First-principles data

Zn2Sn2SbAs3 (0 0 1) (C2) (a half layer of Sb termination above Zn) was studied in r2SCAN+rVV10, where its surface formation energy equals 0.7 J/m².
The (211) surface of Y3Ni6Ga2 (Im-3m) (ending in Y over Ni (out of 3 Ni) and Ni6Ga2) was studied in r2SCAN, where its work function Φ equals 3.4 eV.
Within r2SCAN with HSE06 band edges, an interstitial copper atom in tetragonal sodium tetrahydroborate (P4_2/nmc) (at the defect's most favorable μ limit) (remark: further charges may be stable) is found to have a defect formation energy at the valence band maximum (q = +3) of -3.77 eV, a defect formation energy at the valence band maximum (q = +2) of -3.04 eV, a defect formation energy at the valence band maximum (q = +1) of -2.11 eV, a defect formation energy at the valence band maximum (q = 0) of 4.08 eV and a defect formation energy at the valence band maximum (q = -1) of 10.00 eV.
Phosphorus on the silicon site in alpha-calcium silicon nitride (on the 8c site with fractional coordinates (0.23, 0.52, 0.81)) was studied in DD-RSH-CAM, where its E(-/+) - E_VBM equals 4.69 eV and its E_CBM - E(-/+) equals 0.76 eV.
Within r2SCAN, the (131) surface of Sc2CrC3 (Pbam) (ending in C over CrC2) is found to have a work function Φ of 3.6 eV.
In the lab, MoO3 (Pnma) shows an ionisation energy of 9.5 eV. molybdic oxide (11-20) (R3c) (2 O termination above O, from the bulk band edges) was studied in HSE06, where its ionization potential (IP) equals 9.7 eV.
A pair made of substitutional nitrogen and substitutional nitrogen in c-silicon was studied in HSE06, where its magnetic moment (q = 0) equals 0 Bohr magnetons.
Within r2SCAN, Sc4CN (1 0 1) (P2/m) (Sc termination above C) is found to have a work function Φ of 3.0 eV.
Within r2SCAN, Ba3CrS5 (10-10) (P6_3/mcm) (Ba termination above S) is found to have a Cr magnetic moment (topmost sites, within atomic spheres) of 2.72 Bohr magnetons.
SrLaBi2S6 (0 1 0) (P2_1/c) (S termination above S (out of BiS), Bi (out of BiS) and S) was studied in r2SCAN+rVV10, where its outward displacement of the outermost S atoms relative to the slab centre equals 0.05 Å.
Fluorine on the sulfur site in Mg6Se5S (C2/m) was studied in r2SCAN with HSE06 band edges, where its E(0/+) - E_VBM equals 2.76 eV and its E_CBM - E(0/+) equals 0.01 eV.
Magnesium on the aluminum site in La3BeAlS7 (P6_3) (at the defect's most favorable μ limit) was studied in r2SCAN with HSE06 band edges, where its formation energy with the Fermi level at midgap equals -0.63 eV.
Within r2SCAN with HSE06 band edges, sulfur on the aluminum site in TlAlGeS3 (P2_1/m) (at the defect's most favorable μ limit) is found to have a defect formation energy at the valence band maximum (q = +1) of 3.40 eV, a defect formation energy at the valence band maximum (q = 0) of 3.21 eV and a defect formation energy at the valence band maximum (q = -1) of 3.22 eV.
Within HSE06, Ca2HfS4 (2 0 1) (Cmmm) (S termination above Ca2HfS2, from the bulk band edges) is found to have an ionization potential (IP) of 5.8 eV.
An interstitial hydrogen atom in YSbS3 (P2_1/m) (at the defect's most favorable μ limit) was studied in r2SCAN+rVV10 with HSE06 band edges, where its formation energy with the Fermi level at midgap equals 0.90 eV.
Within r2SCAN+rVV10, the (20-1) surface of Ba3Cd2As4 (C2/m) (ending in half a plane of Ba over As) is found to have an average surface stress (fxx + fyy)/2 (positive in tension) of 0.5 N/m.